{"compound": "TiSi2O6", "space_group": "#5", "system": "(0 0 1) face", "method": "r²SCAN", "surface formation energy [J/m^2]": 0.6}
{"compound": "Cr2C", "space_group": "#58", "method": "r²SCAN", "modulus of rigidity (G) [GPa]": 107, "elastic modulus [GPa]": 250}
{"compound": "PtSnI6", "space_group": "#148", "system": "(0001) face", "method": "r²SCAN+rVV10", "surface formation energy [J/m^2]": 0.3}
{"compound": "TiFe2Co2Ni", "space_group": "P4/nmm", "method": "r²SCAN", "average volume per atom [Å^3/atom]": 12}
{"compound": "C15b ZrNi5", "method": "r²SCAN", "√⟨v_F²⟩ [10⁵ m/s]": 2.14, "Drude plasma frequency for E ∥ a [eV]": 2.67, "b-axis plasma energy ħω_p [eV]": 2.67, "plasma frequency ωp along c [eV]": 2.67}
{"compound": "Ca2Sc3RuSn2", "space_group": "P4/mmm", "method": "r²SCAN", "mass per unit volume [g cm⁻³]": 4.50, "E_hull (compound itself excluded from the hull) [meV atom⁻¹]": 7, "atomisation energy per atom [eV/atom]": 4.33, "density of states at the Fermi level [per eV per atom]": 0.17}
{"compound": "(NO2)7Pd(NO)(PF6)8", "space_group": "#8", "method": "HSE06+D3", "calculated bandgap energy [eV]": 2.9}
{"compound": "Sr3BiO", "space_group": "Pm-3m", "method": "r²SCAN+rVV10", "γ (most stable face and termination) [J/m^2]": 0.37, "work function ϕ of the energetically favoured termination of the easiest-to-form crystal face [eV]": 2.89}
{"compound": "In14Ga13As2P27", "space_group": "#146", "method": "r²SCANh", "bandgap calculated with spin–orbit coupling (SOC) [eV]": 1.20, "mass per unit volume [g cm⁻³]": 4.50, "E_hull (compound itself excluded from the hull) [meV atom⁻¹]": 69}
{"compound": "T2-MgAl2C2", "method": "the study of doping limits (r²SCAN+rVV10, against HSE06's band edges)", "p-type doping limit relative to the valence band maximum [eV]": -0.11, "n-type pinning energy below the CBM [eV]": 0.23, "higher of the two doping limits, each measured into the gap from its band edge [eV]": 0.23}
{"compound": "K2CdThS4", "space_group": "P2/m", "method": "r²SCAN", "modulus of rigidity (G) [GPa]": 20, "elastic modulus [GPa]": 52}
{"compound": "TaSeCl", "space_group": "Pmn21", "method": "vdW-DF-cx", "average volume per atom [Å^3/atom]": 22}